compound & space group & case & method & remark & formation energy [eV] \\
\hline
Sr$_2$MgRh$_4$Ge$_3$ & P$\bar{4}$m2 & neutral missing Ge atom (5-fold site), 30-atom cell, μ$_i$ = μ$_i$(pure element) & HSE06 & doubtful: it includes the strain energy of another functional's geometry & 3.2 \\